Simulation summary

Task: estimate the PBEsol result for the band of the antisymmetric C-H stretch of CH3 bonded to Si (6 modes per cell) at the reacting site after the step O-H* + SiMe3(NMe2) → O-SiMe3* + HNMe2 on a-InGaZnO₄ (6.9 OH/nm²) (computational cell 1.2 nm² in area) (remark: not checked against measurements; one small patch, and a learned potential made the glass; the product may have lower forms; rough, from few k-points).
Answer: total in-plane IR intensity per cell (both components added) 40 km/mol